- ThTi2O6 [C2/c]: r2SCAN elastic constant (C11) 259 GPa, elastic constant (C12) 107 GPa, elastic constant (C13) 139 GPa, elastic constant (C22) 275 GPa, elastic constant (C23) 161 GPa, elastic constant (C33) 291 GPa
- CuC10N2H6I4Br2 [P-1, triclinic]: r²SCAN+rVV10 elastic constant (C45) -2.7 GPa, elastic constant (C46) -3.2 GPa, elastic constant (C56) 3.0 GPa
- PbS [Cmcm]: r²SCAN+rVV10 (remark: elastically unstable) elastic constant (C11) 95.0 GPa, elastic constant (C12) 7.0 GPa, elastic constant (C13) 52.1 GPa, elastic constant (C22) 57.3 GPa, elastic constant (C23) 17.8 GPa, elastic constant (C33) 92.4 GPa
- BaRuO4F [P-1, triclinic]: r2SCAN elastic constant (C11) 72.3 GPa, elastic constant (C12) 16.5 GPa, elastic constant (C13) 30.8 GPa, elastic constant (C22) 54.3 GPa, elastic constant (C23) 17.2 GPa, elastic constant (C33) 41.4 GPa
- CrSn2V3(PO4)6 [P1]: r²SCAN+U elastic constant (C44) 48.5 GPa, elastic constant (C55) 59.5 GPa, elastic constant (C66) 54.5 GPa, elastic constant (C14) 3.6 GPa, elastic constant (C15) -1.1 GPa, elastic constant (C16) -1.6 GPa
- Nb4Fe4Si7 [I4/mmm]: r2SCAN elastic constant (C11) 371 GPa, elastic constant (C12) 110 GPa, elastic constant (C13) 92.8 GPa, elastic constant (C33) 406 GPa, elastic constant (C44) 115 GPa, elastic constant (C66) 130 GPa
- In2TaF8 [P-1, triclinic]: r²SCAN+rVV10 elastic constant (C44) 16.4 GPa, elastic constant (C55) 5.1 GPa, elastic constant (C66) 4.9 GPa, elastic constant (C14) -1.8 GPa, elastic constant (C15) 6.0 GPa, elastic constant (C16) 2.3 GPa
- PdCu2Al3 [P4/mmm]: r2SCAN elastic constant (C11) 168 GPa, elastic constant (C12) 122 GPa, elastic constant (C13) 139 GPa, elastic constant (C33) 185 GPa, elastic constant (C44) 107 GPa, elastic constant (C66) 70.4 GPa